Simulation summary

r²SCAN with HSE06 band edges run on orthorhombic Sc2Mo3O12, interstitial hydrogen atom (H_i) finished: FWHM at 300 K of the luminescence from hole capture by a centre of charge 0 = 0.80 eV
r2SCAN run on Ca8Al3 (P-1), (010) surface plane, terminated by Al over 2 Ca and, on the other side, terminated by Ca over Ca2Al finished: avg. surface energy γ_s = 0.69 J m-2, average tensile surface stress (τ_11 + τ_22)/2 = 0.3 N/m